Compound, Symmetry, Theory, Remark, Energy of mixing from MgGa2SnN4 and MgGa2GeN4 in the Pmm2 structure [meV/atom]
Ga4GeMg2N8Sn, Amm2, PBEsol+D3, doubtful: it includes the strain energy of another functional's geometry, 3.900